Calculated properties

Calculations on a Ga atom (bonded to 4 O; 3.73 Å from the defect) at an O vacancy (charge +2; the missing O was bonded to 3 Ga; nearest metals Ga at 2.2 Å, Ga at 2.6 Å, Ga at 2.9 Å, Ga at 3.1 Å and Ga at 3.1 Å) in indium gallium oxide (amorphous, 1 In per 5 Ga) with HSE06 on r2SCAN geometries (remark: such values missed their lab check; a learned potential made the glass) yield a ⁷¹Ga NMR quadrupolar coupling parameter C_Q of -21.8 MHz.
Calculations on a Ga atom (bonded to 4 O; 3.47 Å from the defect) at an O vacancy holding one H (charge +1; as H on metal; the missing O was bonded to 3 Ga; nearest metals Ga at 1.6 Å, Ga at 2.7 Å, Ga at 3.2 Å, Ga at 3.4 Å and Zn at 3.4 Å) in gallium zinc oxide (amorphous, 2 Ga per 1 Zn) with r²SCAN (remark: such values missed their lab check; a learned potential made the glass; the sign means little, as η is near 1) yield a ⁷¹Ga NMR quadrupolar coupling parameter C_Q of 13.9 MHz and an asymmetry ηQ of the quadrupole coupling tensor of 0.93.
Calculations on a Ga atom (bonded to 4 O; to 5 O without the defect; 3.67 Å from the defect) at an O vacancy (charge 0; the missing O was bonded to 4 Ga; nearest metals Ga at 2.0 Å, Ga at 2.1 Å, Ga at 2.3 Å, Ga at 2.3 Å and Ga at 3.1 Å) in Ga₂O₃ (amorphous) with HSE06 on r2SCAN geometries (remark: such values missed their lab check; a learned potential made the glass) yield a ⁷¹Ga NMR quadrupolar coupling parameter C_Q of 17.1 MHz.
With HSE06 on r2SCAN geometries, we obtain for a Ga atom (bonded to 4 O; 3.79 Å from the defect) at interstitial H (charge +1; as a hydroxyl; nearest metals Ga at 2.4 Å, Ga at 2.5 Å, Ga at 2.9 Å, Ga at 3.1 Å and Zn at 3.3 Å) in gallium zinc oxide (amorphous, 5 Ga per 1 Zn) (remark: such values missed their lab check; a learned potential made the glass) a ⁷¹Ga NMR quadrupolar coupling parameter C_Q of 32.7 MHz.